Formula; Case; Theory; Result
gas-phase ligand-exchange reaction Ir(CH2CHCH2)(CO)3 + SiH2Cl2 → IrCl(CO)3 + SiH2ClCH2CHCH2; -; ωB97X-D3(BJ); "Ir–Cl internuclear separation for the new bond in the first-listed product 2.33 angstrom; Mayer bond order of the new Ir-Cl bond in the first product 0.75; Hirshfeld partial charge on the Ir atom of the first product 0.00 e; length of the new silicon–carbon bond in the second reaction product 1.87 angstrom; Si-C Mayer BO (bond formed, product 2) 1.05; partial atomic charge of silicon in the second product (Hirshfeld method) 0.34 e"
complex of Ir(SiH3)Cl2 with SiH3Cl resulting from gas-phase silyl group transfer between IrCl3 and Si2H6; on the triplet surface; ωB97X-D3(BJ); "r(Ir–Cl) of the scissile bond 2.82 angstrom; Mayer bond index of the Ir-Cl bond that the reaction cleaves 0.13; Si–Si distance (breaking bond) 4.53 angstrom; Mayer BO for the Si-Si bond that undergoes cleavage 0.00; Ir-Si internuclear distance for the bond formed in going from reactants to products 2.34 angstrom; Mayer bond order (MBO) of the Ir–Si bond created during the reaction 1.01"
gaseous IrCl2(NH2); name: amidodichloroiridium; ωB97X-D3(BJ); "iridium–chlorine distance (centre to ligand) 2.183 angstrom; R_Ir–N 1.791 angstrom; θ_Cl-Ir-Cl 125 °; Cl-Ir-N bond angle 117 °"
gaseous IrCl(PF3)⁺; doublet, cation of: chloro(trifluorophosphine)iridium; ωB97X-D3(BJ); "R_Ir–Cl 2.136 angstrom; R_Ir–P 2.131 angstrom; Cl-Ir-P bond angle 93 °"
the gas-phase protolysis Ir(C2H4)2Cp + HCl → Ir(C2H4)2Cl + CpH; -; ωB97X-D3(BJ); "Ir–Cl internuclear separation for the new bond in the first-listed product 2.28 angstrom; Mayer bond order of the new Ir-Cl bond in the first product 0.83; Hirshfeld partial charge on the Ir atom of the first product 0.27 e; length of the new hydrogen–carbon bond in the second reaction product 1.11 angstrom; H-C Mayer BO (bond formed, product 2) 0.92"
gaseous IrCl4⁺; singlet, cation of: iridium tetrachloride; ωB97X-D3(BJ); "iridium–chlorine distance (centre to ligand) 2.145 angstrom; smallest Cl–Ir–Cl bond angle 109 °; maximum Cl–Ir–Cl valence angle 110 °"
gas-phase ligand-exchange reaction IrH(CO)4 + SiH2Cl2 → IrCl(CO)4 + SiH3Cl; -; ωB97X-D3(BJ); "Ir–Cl internuclear separation for the new bond in the first-listed product 2.38 angstrom; Mayer bond order of the new Ir-Cl bond in the first product 0.70; Hirshfeld partial charge on the Ir atom of the first product 0.06 e; length of the new silicon–hydrogen bond in the second reaction product 1.48 angstrom; Si-H Mayer BO (bond formed, product 2) 0.95; partial atomic charge of silicon in the second product (Hirshfeld method) 0.34 e"
gaseous IrCl2(OH)⁺; doublet, cation of: dichloro(hydroxo)iridium; ωB97X-D3(BJ); "iridium–chlorine distance (centre to ligand) 2.104 angstrom; R_Ir–O 1.795 angstrom; θ_Cl-Ir-Cl 124 °; minimum bond angle θ(Cl–Ir–O) 117 °; max. bond angle Cl-Ir-O 118 °"
the gas-phase ligand exchange IrCl(CO)3 + AlH3 → IrH(CO)3 + AlH2Cl; -; ωB97X-D3(BJ); "d(Ir-Cl) for the reacting bond of reactant 1 2.33 angstrom; Mayer bond index for the Ir-Cl bond that reacts in the first reactant 0.75; q_Hirshfeld(Ir) in the first reactant 0.00 e; length of the reacting Al–H bond in the second reactant 1.59 angstrom; Al-H Mayer BO (reacting bond, reactant 2) 0.95; Hirshfeld atomic charge q(Al) in the second reactant 0.49 e"